First-principles data

AM05 run on Al2NiPt in P4/mmm, #123 finished: electronic DOS in a window of about ±0.2 eV centered on the Fermi energy = 0.376 states/eV per atom, average vF = 7.160 10⁵ m/s
r2SCAN+D3(BJ) run on ClGa in Cmcm, #63, -0.8% uniaxial strain along [001] (remark: doubtful: it relaxed to a cell whose proportions differ from the given one's by over 8%) finished: volume per atom = 25 A^3/atom
TPSS run on CdP2 in I4_122, #98 (remark: doubtful: it includes the strain energy of another functional's geometry) finished: ΔHf = -0.1 eV per atom
DFT-HSE06 run on CsK2RbSe2 in P4mm, #99 finished: calculated smallest direct gap = 2.810 eV, hole effective mass mh* harmonically averaged over directions = 1.623 m_0
DFT (LDA) run on KRbCa2AsSb in P4mm finished: incompressibility = 23 GPa
DFT-PBEsol run on CN2V6 in P-31m, #162 finished: ΔHf = -0.9 eV per atom
rigid-ion Morse (force field) run on Mg2O5Zn3 in I4/mmm, #139, +1% biaxial strain in the (001) plane finished: volume per atom = 9 A^3/atom
DFT-PBEsol run on CsNaTe in P-6m2, #187 finished: hole effective mass mh* harmonically averaged over directions = 0.605 m_0, modulus of rigidity (Hill average) = 7.75 GPa, polycrystalline Young's modulus (Hill) = 19.78 GPa, elastic stiffness constant C11 = 33.57 GPa, elastic stiffness constant C12 = 16.39 GPa